{"compound": "WVS2Se2", "space_group": "P3m1", "method": "HSE06+D3(BJ)", "density of states within about 0.4 eV of the Fermi energy [states/eV per atom]": 0.072, "spin polarization ratio near the Fermi energy [%]": 33.94, "largest on-site spin moment [μ_B]": 1.141}
{"compound": "Ta6Ru5Rh", "system": "(100) film, about 12 Å thick ({110} on the underlying tetragonal axes), with Co for the outermost Ru", "method": "DFT (r2SCAN)", "density of states within about 0.2 eV of the Fermi energy [states/eV per atom]": 0.844}
{"compound": "YLuSc2InN5", "space_group": "No. 5", "method": "hybrid DFT (HSE06)", "alloy formation enthalpy from the C2 parent compounds Y2Sc2InN5 and Lu2Sc2InN5 [meV atom⁻¹]": -1.114}
{"compound": "Na2In2GeSe6", "space_group": "No. 9", "system": "neutral sodium antisite on the indium site (Na_{In}) (site 2 of 2), 44-atom cell", "method": "r2SCAN+D3(BJ)-ATM", "total spin magnetic moment of the cell [μ_B]": 2, "largest on-site spin moment [μ_B]": 0.341}
{"compound": "NiAs-type TiSe", "space_group": "No. 194", "method": "HSE12s", "density of states within about 0.4 eV of the Fermi energy [states/eV per atom]": 0.422}
{"compound": "Ta3Mo8", "space_group": "C2/m", "system": "(110) surface, 8.3 Å film", "method": "hybrid DFT (HSE06)", "remark": "doubtful: it includes the strain energy of another functional's geometry", "surface energy per unit area [J/m^2]": 3.48}
{"compound": "TaVMoC2 (tantalum vanadium molybdenum carbide)", "space_group": "No. 160", "system": "(11-20) face, 4.5 Å film", "method": "r2SCAN+SOC", "density of states within about 0.2 eV of the Fermi energy [states/eV per atom]": 0.582}
{"compound": "antiperovskite Sr3NSb", "method": "DFT (PBEsol)", "aggregate compressional wave velocity V_P [km s⁻¹]": 4.655, "transverse sound velocity v_t of the polycrystalline aggregate [km s⁻¹]": 2.912, "θ_D from the mean sound velocity [K]": 317.6}
{"compound": "intermetallic V5IrGa2", "space_group": "No. 139", "method": "mBEEF", "remark": "doubtful: it includes the strain energy of another functional's geometry", "enthalpy of formation [eV atom⁻¹]": -0.28}
{"compound": "Ru3Ge7 (ruthenium germanide)", "space_group": "No. 229", "system": "neutral germanium vacancy (V_{Ge}) (4-fold site), 40-atom cell, Ge-rich", "method": "SCAN", "remark": "doubtful: it includes the strain energy of another functional's geometry", "energy of formation [eV]": 2.17}
{"compound": "intermetallic TiNi2CuAl2", "space_group": "No. 38", "method": "DFT (LDA)", "density of states within about 0.4 eV of the Fermi energy [states/eV per atom]": 0.714}
{"compound": "Mg2RhAl3", "space_group": "P63/mmc", "method": "vdW-DF-cx", "remark": "doubtful: it includes the strain energy of another functional's geometry", "enthalpy of formation [eV atom⁻¹]": -0.41}
{"compound": "ZrB2 (zirconium boride)", "system": "film with its surfaces parallel to the (10-11) planes, about 13 Å thick", "method": "hybrid DFT (HSE06)", "density of states within about 0.2 eV of the Fermi energy [states/eV per atom]": 0.158}
{"compound": "EuTa2O6", "space_group": "P4/mmm", "system": "neutral Li interstitial, 36-atom cell, from the pure elements", "method": "DFT (r2SCAN)", "energy of formation [eV]": -0.58}
{"compound": "NaSnF2Cl", "space_group": "No. 11", "system": "(010) face, 9.9 Å film", "method": "DFT (r2SCAN)", "E_vac − E_VBM [eV]": 5.92}
{"compound": "intermetallic Au3Ag", "space_group": "No. 65", "system": "substitutional lithium impurity at the silver site (Li_{Ag}), 1 in 8", "method": "GAM", "remark": "doubtful: it includes the strain energy of another functional's geometry", "substitution energy E_sub [eV]": -0.36}
{"compound": "Cs2PbSn2Te4 (cesium lead tin telluride)", "space_group": "No. 12", "system": "(010) face, 4.4 Å film", "method": "DFT (PBEsol)", "calculated direct gap E_g,dir [eV]": 0.895}
{"compound": "OsTe2 (osmium telluride)", "system": "film with its surfaces parallel to the (010) planes, about 13 Å thick", "method": "DFT (PBEsol)", "workfunction [eV]": 4.74}
{"compound": "intermetallic Mo2CoNi", "space_group": "No. 139", "system": "neutral molybdenum antisite on the cobalt site (Mo_{Co}), 32-atom cell, from the pure elements", "method": "SevenNet-l3i5 (machine-learned potential)", "energy of formation [eV]": 0.23}
{"compound": "ordered In0.75Ga0.25Te0.75Se0.25", "system": "2D sheet", "method": "DFT (PBEsol)", "enthalpy of formation [eV atom⁻¹]": -0.30}
{"compound": "Hf2Nb3C2N3", "space_group": "No. 12", "system": "(100) face, 13.8 Å film", "method": "optB88-vdW", "workfunction [eV]": 4.81}
{"compound": "ordered Y2Ni4Al0.5Ga0.5Ge3", "space_group": "No. 121", "method": "r2SCAN+rVV10", "enthalpy of formation [eV atom⁻¹]": -0.75}
{"compound": "ordered PtSe1.2Te0.8", "space_group": "No. 164", "system": "substitutional indium impurity at the platinum site (In_{Pt}) (next to 3 Se and 3 Te), 1 in 20", "method": "r2SCAN+D3(BJ)", "cell parameter a [Å]": 3.876, "lattice parameter c [Å]": 25.81, "average distance from the dopant site to its 6 nearest neighbors [Å]": 2.795, "lattice volume change on a per-atom basis [%]": 0.764}
{"compound": "Ba2AuP", "system": "(110) film, about 8 Å thick (on the ordered crystal's own axes)", "method": "hybrid DFT (HSE06)", "calculated direct gap E_g,dir [eV]": 0.702}